Computed values

At the PET-MAD (a learned potential, unrelaxed) level, Se substituting for Si at site 3 (3 Ti and 2 Ge neighbors) in the film of an amorphous Ti₀.₅₀(Si,Ge)0.50 contact to Si₀.₅Ge₀.₅ (wide sample 1) shows a segregation energy ΔE_seg vs. bulk of -2.76 eV.
At the kinetic Monte Carlo on BEEF-vdW (Quantum ESPRESSO) level, oxygen on a monolayer of Pt on Ir(111), after 1000 L of O2 at 400 K shows an O coverage of 0.00 ML.
At the PET-MAD (a learned potential, unrelaxed) level, the Se-for-Si substitution in layer 1 of a-Ti₀.₅₀Si₀.₅₀/Si interface sample 15 (site 1, NN: 2 Ti + 3 Si) shows a segregation energy ΔE_seg vs. bulk of -1.76 eV.
At the HSE06 (VASP, unrelaxed) level, the sulfur impurity in a cavity of the amorphous Ti₀.₅₀(Si,Ge)0.50 overlayer at its contact with the Si₀.₅Ge₀.₅ substrate (site 3, neighbouring 3 Ti, 1 Ge and 3 Si, sample 10) shows a segregation energy ΔE_seg vs. bulk of 2.16 eV and a ΔSBH for electrons of 0.000510 eV.
At the PET-MAD (a learned potential) level, a (11-23) grain boundary in Ru with S in hole 1 and S in hole 2 shows a segregation energy per defect of -1.68 eV and an excess volume of 1.02 Å.
At the LDA (SIESTA, on a learned potential's structure, single-ζ) level, a Σ9(114) grain boundary in Mo shows a specific grain boundary resistance of 0.8016 fΩ m².
According to HSE06, a single boron diffusion step following the Se–Si⁴⁺–O route around site 27 in model D of the Si(111)–SiO₂ boundary (substitutional Se at one O position, 148° and 131° Si–O–Si angles) has a formation energy referenced to the atom in crystalline Si of 2.58 eV, an energy after the jump minus energy before of -0.387 eV and an activation barrier Ea for the diffusion jump of 0.0936 eV.
According to HSE06 (our DFT code), oxygen on the (0001) face of scandium subjected to -2.5% strain has an adsorption energy of oxygen at a coverage of 1/4 ML of -6.63 eV, an E_ads(O) from 1/4 to 1/2 ML of -6.72 eV, a differential O adsorption energy from 1/2 to 1 ML of -6.62 eV and a ΔWF at 1/4 ML coverage of -0.21 eV.
According to PET-MAD (a learned potential), Cu Σ27(115) GB (form 2) + C_i (site 3) has a segregation energy per defect of -0.121 eV, a grain boundary energy of 0.683 J/m2 and an excess volume of 0.490 Å.
According to the mean of r²SCAN and BEEF-vdW, O₂ on Zr(0001) with 3/8 ML of preadsorbed O away from the pair has an energy barrier for O₂ dissociation of 0.00 eV and an energy of dissociative adsorption of O₂ of -11.4 eV.
At the HSE06 (VASP, free layers: 2, layers: 4) level, oxygen on the (110) face of niobium subjected to +3% strain shows an adsorption energy of oxygen at a coverage of 1/4 ML of -5.15 eV and a ΔWF at 1/4 ML coverage of -0.23 eV.
According to PET-MAD (a learned potential), Si hopping along O-Si⁴⁺-O in amorphous SiO2 with an oxygen vacancy (around 13: Si-O-Si 120° and 151°) at +5.0% strain has an energy after the jump minus energy before of -0.746 eV and an activation barrier Ea for the diffusion jump of 0.994 eV.
According to HSE06 (VASP, on a learned potential's structure), B migration along Si²⁺-O-Si⁴⁺ at the Si(001)/SiO₂ interface in charge state +1 (model B, across site 21, Si-O-Si angle 150°) has a form. energy (ref. atom in c-Si and same-charge host) of 1.52 eV and an energy after the jump minus energy before of 0.169 eV.
According to r²SCAN (VASP, relaxed), In_Si at the a-Pt₀.₅₀Si₀.₅₀/Si contact (plane 4, site 1, 4 Si neighbours, sample 1) has a segregation energy ΔE_seg vs. bulk of -0.00917 eV, a ΔSBH for electrons of 0.254 eV and a dopant-induced volume change of 6.93 Å3.
According to HSE06, the Si⁰–Si³⁺–O migration step for Ge in structure D of the (110) Si–SiO₂ interface (entry 12 with Si–Si = 2.36 Å and Si–O–Si = 127°) has a formation energy referenced to the atom in crystalline Si of 2.16 eV, an energy after the jump minus energy before of 3.84 eV and an activation barrier Ea for the diffusion jump of 3.93 eV.
At the LDA (SIESTA, on a learned potential's structure, single-ζ) level, the C-decorated (20-21) grain boundary of Ru (interstitial site no. 1) shows a specific grain boundary resistance of 0.5137 fΩ m².
At the a tunnelling model on r²SCAN (VASP, relaxed) level, P substituting for Ge in an amorphous Ti₀.₃₃(Si,Ge)0.67 contact film on Si₀.₅Ge₀.₅ (sample 3, site 5, 3 Ti and 2 Si neighbors) shows a log base 10 of the area-specific contact resistance in Ω cm² of -9.13.
At the PET-MAD (a learned potential) level, O/V(1 ML)/Nb(110) (ε = -2%) shows an adsorption energy of oxygen at a coverage of 1/4 ML of -6.53 eV, an E_ads(O) from 1/4 to 1/2 ML of -6.19 eV, a differential O adsorption energy from 1/2 to 1 ML of -5.40 eV and a perpendicular O vibrational frequency at 1/4 ML of 467 cm⁻¹.
At the LDA (CP2K, unrelaxed, minimal basis) level, the O-decorated (10-11) grain boundary of Ru (interstitial site no. 1) shows a specific grain boundary resistance of 0.4989 fΩ m².
At the BEEF-vdW (Quantum ESPRESSO) level, O2 on Re(0001), with oxygen at 3/4 ML (remark: may be unconverged) shows an electron work function prior to the arrival of O₂ of 6.49 eV.
At the HSE06 + spin-orbit coupling level, Ga for Ge in plane 1 (site 1, with 1 Ti and 4 Ge as neighbours) at a contact of amorphous Ti0.50Ge0.50 on Ge, sample 1 shows a segregation energy ΔE_seg vs. bulk of -0.328 eV and a ΔSBH for electrons of 0.0868 eV.
According to HSE06 (PySCF), the insertion reaction of BF with the H₃Si–OH σ bond has an E_bind of the complex of 2.38 kJ/mol, an insertion barrier relative to separated reactants of 16.69 kJ/mol and an overall reaction energy of -264.21 kJ/mol.
According to kinetic Monte Carlo on PET-MAD (a learned potential), the ruthenium (0001) surface with adsorbed O from an O₂ exposure of 3 × 10⁻⁶ Torr·s at 350 K has an O coverage of 0.52 ML.
According to LDA (VASP, on a learned potential's structure), a Σ5(310) Cu grain boundary with O at interstitial sites 1 and 2 has a segregation energy per defect of -1.27 eV and a grain boundary energy of -1.01 J/m2.